{"formula": "two-layer WSSe stack with atomic planes S, W, Se, Se, W, S from bottom to top, in the intermediate stacking halfway between AbA BcB and AbA CaC", "case": "biaxially strained by +2%, stacking written from the bottom layer up, anion sites capitalized", "xc": "optB86b-vdW", "remark": "not checked against measurements; sensitive to the choice of valence shells", "relative energy with respect to AbA BcB stacking [meV per unit cell]": 15.30, "perpendicular distance between facing atomic planes of neighbouring layers [angstrom]": 3.334}